Computed values

formula & symmetry & theory & result \\
\hline
SrZnSi & P63/mmc & r²SCAN & solar absorptivity of a planar surface 56 %; quasi-static Q$_{LSPR}$ (−ε$_1$/ε$_2$) at 300 nm 0.19; R at 300 nm 47 %; T$_{vis}$ (daylight, 10 nm thick film) 26 %; difference in %R between polarizations (λ = 300 nm) 26 points; middle principal plasma frequency normalised by the highest 1 \\
Ta$_2$Si & I4/mcm, tetragonal & r2SCAN+rVV10 & solar absorptivity of a planar surface 45 %; quasi-static Q$_{LSPR}$ (−ε$_1$/ε$_2$) at 633 nm 0.00; R at 633 nm 50 %; T$_{vis}$ (daylight, 10 nm thick film) 20 %; difference in %R between polarizations (λ = 633 nm) 12 points; middle principal plasma frequency normalised by the highest 0.79 \\